DFT results

Crystal, Symmetry, Method, Result
CsHg2F7, "Cmmm, orthorhombic", r²SCAN+rVV10, exfoliation energy 42.0 meV/Å²; exfoliation energy 117 meV/atom; exfoliation energy without relaxing the layer 54.6 meV/Å²; layer states at Fermi level 0.23 per eV per atom; layer work function 7.44 eV
NiPt2Se6, C2/m, r²SCAN+rVV10, exfoliation energy 20.7 meV/Å²; exfoliation energy 79 meV/atom; exfoliation energy from a better stacking 23.5 meV/Å²
BaBi2O4, "R-3m, rhombohedral", r²SCAN+rVV10, exfoliation energy 19.9 meV/Å²; exfoliation energy 40 meV/atom; layer ionisation energy 4.77 eV
Y2GeCl2, "R-3m, rhombohedral", r²SCAN+rVV10, exfoliation energy 12.6 meV/Å²; exfoliation energy 36 meV/atom; exfoliation energy from a better stacking 13.3 meV/Å²; layer ionisation energy 4.42 eV
TiSe, P21/m, r²SCAN+rVV10, exfoliation energy 30.8 meV/Å²; exfoliation energy 89 meV/atom; layer states at Fermi level 0.59 per eV per atom; layer work function 3.91 eV; layer thickness between outermost nuclei 3.66 Å
TaNS, "R-3m, rhombohedral", r²SCAN+rVV10, exfoliation energy 19.8 meV/Å²; exfoliation energy 34 meV/atom; exfoliation energy from a better stacking 20.6 meV/Å²
Sn2Se3, "R-3m, rhombohedral", r²SCAN+rVV10, exfoliation energy 19.9 meV/Å²; exfoliation energy 55 meV/atom; exfoliation energy from a better stacking 20.6 meV/Å²; layer states at Fermi level 0.33 per eV per atom; layer work function 5.08 eV
GeO, "Pbcm, orthorhombic", r²SCAN+rVV10, exfoliation energy 23.0 meV/Å²; exfoliation energy 63 meV/atom; layer ionisation energy 6.00 eV; layer electron affinity 2.60 eV
Nb2NiSe6, "C2/m, monoclinic", r²SCAN+rVV10, exfoliation energy 22.0 meV/Å²; exfoliation energy 77 meV/atom; layer states at Fermi level 0.22 per eV per atom; layer band overlap 0.54 eV; layer work function 5.36 eV
C9H4MnN2O4, "P2_1/c, monoclinic", r²SCAN+rVV10, exfoliation energy 28.8 meV/Å²; exfoliation energy 38 meV/atom; layer ionisation energy 4.99 eV; layer electron affinity 2.67 eV; layer thickness between outermost nuclei 6.64 Å
TiP2S6, "R3, rhombohedral", r²SCAN+rVV10, exfoliation energy 15.8 meV/Å²; exfoliation energy 55 meV/atom; layer ionisation energy 6.67 eV; layer electron affinity 5.06 eV
Hg2ZnF8, "P-1, triclinic", r²SCAN+rVV10, exfoliation energy 37.9 meV/Å²; exfoliation energy 106 meV/atom; exfoliation energy without relaxing the layer 53.2 meV/Å²
Cu2MnTe3, "P2_1/m, monoclinic", r²SCAN+rVV10, exfoliation energy 22.3 meV/Å²; exfoliation energy 79 meV/atom; layer states at Fermi level 0.35 per eV per atom; layer work function 4.96 eV; layer net moment 3.56 μB per formula unit
NiI2, R-3m, r²SCAN+U+rVV10, exfoliation energy 14.9 meV/Å²; exfoliation energy 67 meV/atom; layer ionisation energy 6.06 eV
NpGeI6, "C2/m, monoclinic", r²SCAN+rVV10, exfoliation energy 13.6 meV/Å²; exfoliation energy 87 meV/atom; layer ionisation energy 6.30 eV
Al2Te3, "P2_1/c, monoclinic", r²SCAN+rVV10, exfoliation energy 13.8 meV/Å²; exfoliation energy 64 meV/atom; layer ionisation energy 5.19 eV
MnIBr, "P2_1/c, monoclinic", r²SCAN+U+rVV10, exfoliation energy 11.9 meV/Å²; exfoliation energy 55 meV/atom; layer ionisation energy 6.41 eV
HgGa2I2, "R-3m, rhombohedral", r²SCAN+rVV10, exfoliation energy 13.0 meV/Å²; exfoliation energy 44 meV/atom; layer ionisation energy 4.82 eV
MgSiS3, "P2_1/m, monoclinic", r²SCAN+rVV10, exfoliation energy 12.8 meV/Å²; exfoliation energy 27 meV/atom; exfoliation energy from a better stacking 15.3 meV/Å²; layer ionisation energy 6.61 eV
InS, P63/mmc, r²SCAN+rVV10, exfoliation energy 15.6 meV/Å²; exfoliation energy 51 meV/atom; layer ionisation energy 6.67 eV; layer electron affinity 4.36 eV
GaSe, "R-3m, rhombohedral", r²SCAN+rVV10, exfoliation energy 15.5 meV/Å²; exfoliation energy 48 meV/atom; layer ionisation energy 6.03 eV; layer electron affinity 3.64 eV
GeSbTe3, "R3m, rhombohedral", r²SCAN+rVV10, exfoliation energy 23.6 meV/Å²; exfoliation energy 69 meV/atom; layer states at Fermi level 0.46 per eV per atom; layer step in vacuum level 0.11 eV; layer thickness between outermost nuclei 7.25 Å
Ba4PdAg, "C2/c, monoclinic", r²SCAN+rVV10, exfoliation energy 37.3 meV/Å²; exfoliation energy 192 meV/atom; layer states at Fermi level 0.85 per eV per atom; layer work function 2.37 eV; layer thickness between outermost nuclei 6.83 Å
WTeSe, "C2/m, monoclinic", r²SCAN+rVV10, exfoliation energy 19.9 meV/Å²; exfoliation energy 69 meV/atom; exfoliation energy from a better stacking 20.9 meV/Å²; layer states at Fermi level 0.23 per eV per atom; layer band overlap 0.36 eV